Calculated properties

Calculations on the aqueous conversion of [Hf(HPO4)(H2PO4)(OH)(H2O)3] (pentagonal bipyramidal, singlet, ligand bound by 3 phosphoryl O, protonated at phosphoryl O ×3) to [Hf(HPO4)(H2PO4)(OH)(H2O)4] (pentagonal bipyramidal, singlet, ligand bound by 2 phosphoryl O, protonated at phosphoryl O ×3) (balanced by liquid water; ligand, in any protonation state: phosphate) with LC-ωPBE-D3(BJ)/SMD//B3LYP-D4 with no outer waters (remark: not checked against measurements) yield a ΔG° at 25 °C of 29.9 kJ mol⁻¹.